Calculated properties

[CCSD(T)//ωB97X-D3(BJ)] the gas-phase ligand exchange ZrH2F2 + AlH3 → ZrH3F + AlH2F (remark: not checked against measurements): reaction enthalpy at 298 K = 53.1 kJ/mol
[PBE0-D3(BJ) on r²SCAN+rVV10 geometries] As2Se3 (amorphous), reaction Se-Se + H2O → Se-OH + H-Se of one molecule with one Se-Se bond, typical single bond, r = 2.37 Å, attacked Se (1 Se, 1 As), leaving Se (1 Se, 1 As, 101° to the bond) (remark: barely checked against measurements; a learned potential made the glass; probably about 0.2 eV too low, to judge by coupled cluster on molecules): transition-state energy (relative to the free gas and the empty glass) = 1.52 eV, activation barrier (from the molecule's lowest state beside the bond) = 1.77 eV
[r²SCAN] Si-site C at the commensurate tetragonal WSi2(110)/TiN(111) heterointerface, N-terminated on the TiN side, one solute per 0.71 nm² of interface, lattice-matched at 4:9 surface cells with a 0.2° twist, mismatch strain of 1.2% and 0.4% taken up by TiN (remark: this method missed its lab check; an idealized interface, with no sites tried inside the TiN; the fracture surfaces are metastable): Rice-Wang change in the work of separation per solute atom (negative if embrittling) (solute on the TiN fracture surface) = 1.07 eV, change in the work of separation per area (solute on the TiN fracture surface) = 0.24 J/m²
[HSE06 ΔSCF on r²SCAN+rVV10 geometries] GaAs(110) (clean surface), surface As atom (bonded to H and 3 Ga; 0.4 Å below the adsorbate-free surface's top heavy atom) beside the adsorbed product of the step H2 → H* + H* (H2 dissociates at a bond to H), areal coverage of 0.74 per square nanometer (remark: its lab check passed, but had no case like this; its calibration, in a metal, may not carry over; the product may have lower forms): core-level As 3d5/2 binding energy (from the vacuum level of the adsorbate-free surface, calibrated to one measured line) = 46.42 eV
[HSE06] HfZrO4 (space group Pc), F on O's site next to Ta on Hf's site, polar orthorhombic phase, Hf and Zr in alternate (001) planes, charge -1, spin 1/2, on the O site with 2 Hf and 2 Zr at a mean 2.19 Å, about C1 symmetry, nucleus: O with 1 Ta at 2.09 Å, 2 Zr at 2.09 to 2.10 Å and 1 Hf at 2.48 Å, 2.09 Å from the atom with the most spin (remark: this charge is never the stable one): isotropic ¹⁷O hyperfine coupling a = -1.40 MHz, axial ¹⁷O hyperfine coupling b (A∥ = a + 2b) = -5.69 MHz, quadrupole coupling eQVzz/h of ¹⁷O = -1.89 MHz, field-gradient asymmetry η = 0.75, net spin on the atom (in its Voronoi cell) = 0.058 electrons, net p spin on the atom (in its PAW sphere) = 0.017 electrons
[PBEsol + non-self-consistent spin-orbit coupling on rescaled r²SCAN geometries] TaN (space group P-6m2), free-standing 1.3 nm thick (0001) film, 9 atomic layers, both faces Ta-terminated, with 6.7 Cl atoms/nm² adsorbed in an ordered layer on the top face (remark: a slightly lower magnetic state may exist): density of states at the Fermi level (per atom of the conductor) = 0.213 states/(eV atom)
[HSE06 on r²SCAN geometries] amorphous multicomponent oxide with In, Ga and Zn cations in a mole ratio of 3:1:1, O atom (bonded to 2 In and 1 Ga at 1.90 to 2.11 Å), sample 8, generated by quenching, no defect introduced (remark: such values missed their lab check; a learned potential made the glass): quadrupole coupling C_Q of ¹⁷O = 5.29 MHz
[GGA-PBEsol] Zr diffusion along the coincidence interface of Ru(0001) with Ti-terminated TiN(111), 16:13 heterointerface supercell, azimuthal angle 13.9°, misfit strain of 0.3% and 0.3% accommodated in TiN (remark: the same calculation in r2SCAN missed its lab check; an idealized interface): segregation energy from its most stable site in bulk Ru (negative if bound) = -0.32 eV
[LDA] wurtzite-structure GaN containing 16.7 at.% beryllium and 16.7 at.% germanium relative to total cations, zero external stress, random alloy modelled by one Ga32Be8Ge8N48 SQS (remark: not checked against measurements): lattice constant a = 3.089 Å, lattice constant c = 5.035 Å
[B3LYP-D4/C-PCM] first-formed intermediate in the aqueous reaction of H3PO4 with the SiCN model cluster SiF3-NHSi(CH3)3 that cleaves the silicon–nitrogen bond, 3 further explicit waters, etchant at 1 mol/L, associative path; at this point: adduct: Si-N distance (bond to the leaving group) = 1.696 Å, Si-O distance (new bond) = 1.823 Å, angle between the new bond and the bond to the leaving group = 90 degrees
[HSE06 on r²SCAN geometries] amorphous multicomponent oxide with In, Ga and Zn cations in a mole ratio of 1:3:6, O atom (bonded to 1 Ga and 3 Zn; 3.09 Å from the defect) at interstitial H (charge +1; as a hydroxyl; nearest metals Ga at 2.4 Å, Zn at 2.6 Å, Zn at 2.6 Å, Ga at 2.8 Å and Zn at 3.1 Å) (remark: such values missed their lab check; a learned potential made the glass): quadrupole coupling C_Q of ¹⁷O = -3.54 MHz
[ωB97X-D3(BJ)] gas-phase reaction Si(CH3)4 + SiH3N(CH3)2 → Si(CH3)3(N(CH3)2) + SiH3CH3: Si-C distance (reacting bond in the first reactant) = 1.88 Å, Si-C Mayer bond order (reacting bond in the first reactant) = 1.12, Hirshfeld charge on the Si in the first reactant = 0.39 e, Si-N distance (reacting bond in the second reactant) = 1.72 Å, Si-N Mayer bond order (reacting bond in the second reactant) = 1.11, Hirshfeld charge on the Si in the second reactant = 0.34 e
[rev-vdW-DF2] Cl atom transfer from adsorbed Al(CH3)Cl to the Al-terminated NiAl(100) surface, leaving Al(CH3)* (remark: this method missed its lab check): activation barrier from the adsorbed reactant = 0.11 eV
[PBEsol on HSE06 geometries] B4 zinc monoxide, Cu-Mg pair (Cu_Zn–Mg_Zn), charge 0, spin 1/2, about C1 symmetry, nucleus: Mg with 4 O at 1.95 to 1.97 Å, part of the defect, 3.24 Å from the atom with the most spin: quadrupole coupling eQVzz/h of ²⁵Mg = 1.04 MHz, net spin on the atom (in its Voronoi cell) = -0.001 electrons
[r²SCAN with half a core hole] amorphous In-Zn-O with In:Zn = 1:2, O atom (neighbours Zn at 1.91 Å (which has 3 O), Zn at 1.95 Å (4 O), Zn at 2.00 Å (4 O), Zn at 2.07 Å (5 O); 2.73 Å from the defect) at an O vacancy (charge 0; the missing O was bonded to 1 In and 3 Zn; nearest metals In at 1.9 Å, Zn at 2.0 Å, Zn at 2.5 Å, Zn at 2.6 Å and Zn at 3.3 Å), 1 eV broadening, energies calibrated against the measured ZnO peak (remark: not checked against measurements; a learned potential made the glass; the structure isn't a minimum in HSE06; includes a lasting rearrangement of the glass): peak cross-section of the O K-edge absorption (1st of 3 peaks) = 1.10 Mb, peak cross-section of the O K-edge absorption (2nd of 3 peaks) = 1.05 Mb, peak cross-section of the O K-edge absorption (3rd of 3 peaks) = 0.69 Mb
[HSE06] Pt on S's site in free-standing monolayer 1T-HfS2 (remark: a hybrid suits the metal reservoir poorly; a lower bound, as the guest's own compounds aren't counted; not checked against measurements): formation energy when neutral (Hf-rich, with Pt from fcc Pt) = -0.43 eV, formation energy when neutral (S-rich, with Pt from fcc Pt) = 2.23 eV
[r²SCAN+rVV10] bare Ir(111), reaction Cu(acac)2 → Cu(acac)* + acac* (dissociative adsorption), 1.02 nm² cell (remark: crowded by its periodic images; the saddle covers only a later part of the step): zero-point correction to the activation barrier (from the adsorbed state) = -0.02 eV
[LDA] rutile cell of 8 TiO2 formula units with 2 Ti replaced with Al and 1 O atom removed, (101) film strained to lattice-match IrO2, minimum-energy configuration among those sampled, P1 space group, ideal rutile coordinate system (remark: not checked against measurements; the film keeps a shear from its dopants' order): lattice constant a = 4.561 Å, lattice constant b = 4.440 Å, lattice constant c = 2.932 Å
[LAK on r²SCAN geometries] low-density amorphous structure of InGaZnO4 at 5.53 grams per cubic centimetre, O vacancy with one H 2.3 Å away (charge 0; as H on metal; the missing O was bonded to 1 Ga and 2 Zn; the metals nearest to the vacant site are Ga at 1.6 Å, Zn at 2.0 Å, Zn at 2.7 Å, Ga at 3.0 Å and Ga at 3.7 Å) (remark: not checked against measurements; a learned potential made the glass; the structure isn't a minimum in HSE06; it may ionize in a larger cell; this form is never the stable one in HSE06): standard deviation of the whole ESR pattern from In, Ga and H hyperfine splittings = 101.7 mT, standard deviation of the whole ESR pattern from In, Ga and H hyperfine splittings (without the nucleus that adds most) = 6.9 mT, participation ratio of the spin (as a share of a cell of about 170 atoms) = 0.036
[ωB97M-V//ωB97X-D3(BJ)] gas-phase dissociation Co(CO)(NO)(PMe3)⁺ → Co(CO)(NO)⁺ + PMe3 (remark: not checked against measurements; spin-contaminated): dissociation energy at 0 K = 2.41 eV
[HSE06 on r²SCAN geometries] amorphous Ga-Zn-O with Ga:Zn = 1:2, O atom (bonded to 2 Ga and 1 Zn at 1.83 to 2.00 Å) (the lower in coupling of 2 such), sample 4, generated by quenching, no defect introduced (remark: such values missed their lab check; a learned potential made the glass): quadrupole coupling C_Q of ¹⁷O = 4.56 MHz
[GGA-PBEsol] bare Ru(0001), band of the antisymmetric N-H stretch of NH2 bonded to two Ru (one mode per cell) at the reacting site before the step NH2* → NH* + H* (earlier: NH2 is adsorbed alone), 1.0 nm² cell (remark: not checked against measurements): infrared intensity (per cell, field normal to the surface) = 0.0 km/mol
[HSE06+D3(BJ)//r²SCAN+rVV10] Cu_2 on bare Si(100)-p(2×2) with tilted (buckled) dimers, lowest-lying isomer found, unreacted with the support (remark: the same calculation in r2SCAN+rVV10 missed its lab check; may include a change of the surface itself): binding energy per atom against free atoms (positive if bound) = 3.04 eV
[PBEsol on HSE06 geometries] hexagonal boron nitride, B-Be pair (B_N–Be_B), at the measured lattice, charge 0, spin 1/2, about Cs symmetry, nucleus: N with 3 B at 1.49 Å and 1 Be at 1.92 Å, 3.6 Å from the atom with the most spin: isotropic ¹⁴N hyperfine coupling a = 2.20 MHz, axial ¹⁴N hyperfine coupling b (A∥ = a + 2b) = 0.55 MHz, quadrupole coupling eQVzz/h of ¹⁴N = 0.25 MHz, net spin on the atom (in its Voronoi cell) = 0.009 electrons